We ran RPBE on rescaled r2SCAN geometries on the Ag-S pair (Ag on Cu's site and S on Cu's site) in copper in Fm-3m, cubic (108-site supercell, 2.79 Å apart on lattice sites 2.53 Å apart, no shared host neighbours) (remark: the same calculation in r2SCAN missed its lab check on indium's pairs in Cu and Ag) and found that its binding energy Eb (positive values indicate an attractive interaction) is 0.050 eV. We ran r²SCAN on the C-Cl pair (interstitial C and Cl on Mo's site) in Mo in Im-3m (108-site supercell, 2.39 Å apart, sharing no host neighbours, C beside 5 Mo) (remark: not checked against measurements; the interaction reaches far, so further shells and periodic images may matter) and found that its binding energy Eb (positive values indicate an attractive interaction) is 0.904 eV.